* Hf2Zr3TaN6 (P3m1): GGA-PBEsol density of states within about 0.4 eV of the Fermi level 0.288 states/eV per atom
* Mo3Ni2 (C2/m): LDA density of states within about 0.4 eV of the Fermi level 0.656 states/eV per atom
* PtSSe (C2/m), Sb substituting for Pt (next to 2 S and 4 Se), 8.33% Sb: r²SCAN+rVV10 density of states within about 0.4 eV of the Fermi level 0.140 states/eV per atom
* indium bismuthide (F-43m): GGA-PBEsol density of states within about 0.4 eV of the Fermi level 0.110 states/eV per atom
* Ag3Pt (Pm-3m): GGA-PBEsol density of states within about 0.4 eV of the Fermi level 0.306 states/eV per atom, shear modulus (Hill average) 43.35 GPa, Young's modulus (Hill average) 118.8 GPa, energy of mixing from Pt and Ag in the Fm-3m structure 15.89 meV/atom, Poisson's ratio (Hill average) 0.370, longitudinal speed of sound in a polycrystal 3.970 km/s
* Sn5Ge2Si3 (R3m), point defect Tl(Sn) (site 2 of 5), with 6.67% thallium: GGA-PBEsol density of states within about 0.4 eV of the Fermi level 0.194 states/eV per atom
* O1-lithium titanium disulfide: GGA-PBEsol density of states within about 0.4 eV of the Fermi level 0.446 states/eV per atom
* silver ferrite (R-3m), point defect Mn(Fe), with 14.3% manganese: LDA density of states within about 0.4 eV of the Fermi level 0.618 states/eV per atom, spin polarisation near the Fermi level -76.24 %, net spin moment of the cell 8.665 μB, largest spin moment on one atom 2.275 μB
* AuGa (Pnma), point defect Pt(Au), with 25% platinum: GGA-PBE density of states within about 0.4 eV of the Fermi level 0.260 states/eV per atom
* RuCo5Al6 (P4/mmm): GGA-PBE density of states within about 0.4 eV of the Fermi level 0.419 states/eV per atom
* CaCuP (P6_3/mmc): LDA (remark: doubtful: the average over energy may be far from the value at the Fermi level itself, and can even change the other way) density of states within about 0.4 eV of the Fermi level 0.210 states/eV per atom
* InBAs2 (P3m1), neutral point defect O(i), supercell size: 36 atoms: GGA-PBEsol density of states within about 0.4 eV of the Fermi level 0.177 states/eV per atom
* Hf2CN (P4/mmm), point defect Cl(N), 1 of 8 replaced: GGA-PBEsol density of states within about 0.4 eV of the Fermi level 0.234 states/eV per atom
* Hf2CSi (Imm2), point defect O(C), 1 of 8 replaced: r²SCAN density of states within about 0.4 eV of the Fermi level 0.548 states/eV per atom
* TaWMoN3 (Pmn2_1), neutral point defect Va(Mo), supercell size: 24 atoms: WC density of states within about 0.4 eV of the Fermi level 0.265 states/eV per atom
* Ta3Nb2C5 (R-3m), point defect Hf(Nb), with 16.7% hafnium: GGA-PBEsol density of states within about 0.4 eV of the Fermi level 0.329 states/eV per atom
* SnGe3 (P-4m2), neutral Ge vacancy (next to 2 Ge and 2 Sn), 32-atom cell: LDA density of states within about 0.4 eV of the Fermi level 0.224 states/eV per atom
* MnFe2Pt2Ni7 (Pmm2): GGA-PBE density of states within about 0.4 eV of the Fermi level 0.804 states/eV per atom, spin polarisation near the Fermi level -38.28 %, largest spin moment on one atom 3.481 μB
* Li2AgSn (Fm-3m), neutral point defect Va(Ag), supercell size: 32 atoms: PBEsol+D3(BJ) density of states within about 0.4 eV of the Fermi level 0.318 states/eV per atom
* SiC (P63/mmc), neutral H interstitial, 48-atom cell: GGA-PBE (remark: doubtful) density of states within about 0.4 eV of the Fermi level 0.043 states/eV per atom
* Mo3ReS7Te (P3m1), neutral S vacancy (site 5 of 7), 36-atom cell: r²SCAN+D3(BJ) density of states within about 0.4 eV of the Fermi level 0.242 states/eV per atom
* PtPdGe2 (Pmn2_1), (100) slab, 7.4 Å thick film: r²SCAN density of states within about 0.4 eV of the Fermi level 0.444 states/eV per atom
* Ti4Ga3Al (Pmmm), Sn substituting for Ga (site 1 of 3), 1 in 12: GGA-PBE density of states within about 0.4 eV of the Fermi level 0.728 states/eV per atom
* NbMoC2 (P-3m1), point defect Ta(Nb), with 11.1% tantalum: GGA-PBEsol density of states within about 0.4 eV of the Fermi level 0.582 states/eV per atom
* magnesium stannide (P-62m), neutral point defect Va(Mg) (next to 8 Mg and 4 Sn), supercell size: 36 atoms: LDA density of states within about 0.4 eV of the Fermi level 0.422 states/eV per atom
* TiTaC2 (R-3m), vanadium dopant on a Ti site, 1 of 7 replaced: GGA-PBE density of states within about 0.4 eV of the Fermi level 0.316 states/eV per atom
* Ca2Co2O5 (Pbam), point defect Pb(Co), 1 of 8 replaced: GGA-PBEsol density of states within about 0.4 eV of the Fermi level 0.551 states/eV per atom, spin polarisation near the Fermi level -60.52 %, net spin moment of the cell 14.52 μB, largest spin moment on one atom 1.595 μB
* Pt3PdGe2Si2 (Pm), point defect Al(Si) (8-fold site), 1 of 8 replaced: r²SCAN density of states within about 0.4 eV of the Fermi level 0.241 states/eV per atom
* MoTe2 (P21/m): rev-vdW-DF2 density of states within about 0.4 eV of the Fermi level 0.380 states/eV per atom
* W2Mo2Ge3Si5 (Pm): r²SCAN density of states within about 0.4 eV of the Fermi level 0.130 states/eV per atom
* Pd2GeSi (Pmc2_1): r²SCAN density of states within about 0.4 eV of the Fermi level 0.261 states/eV per atom
* D022 TiAl3 (I4/mmm), Ge substituting for Al (site 2 of 2), 1 in 27: SCAN density of states within about 0.4 eV of the Fermi level 0.393 states/eV per atom